TiTa₄ in C2/m by DFT-r2SCAN → lowest plasma frequency of any direction 5.83 eV, highest plasma frequency of any direction 6.46 eV, plasma frequency along a 5.93 eV, plasma frequency along b 5.83 eV, plasma frequency along c 6.45 eV, root-mean-square Fermi velocity 4.12 10⁵ m/s